Simulation summary

Task: estimate the vdW-DF result for tetragonal IrPd2 (I4/mmm, no. 139) (external pressure of 4 GPa).
Answer: DOS within ~0.2 eV of E_F 1.764 states/eV per atom and average Fermi velocity 3.209 10⁵ m/s

Q: What does HSE12s give for B2Al3N4P (I-4m2)?
A: The calculated minimum direct band gap is 2.153 eV.